Computed values

formula & case & functional & remark & shortest bond from adsorbate S to surface Al [Å] & largest change in S-C bond length on adsorption [Å] \\
\hline
PhSH adsorbed on amorphous Al2O3 with 7.2 OH per nm² & coverage 0.90 per nm², intact & r²SCAN+rVV10 & one small patch, and a learned potential made the glass; the surface is metastable, as it has a lower form & 2.67 & 0.014 \\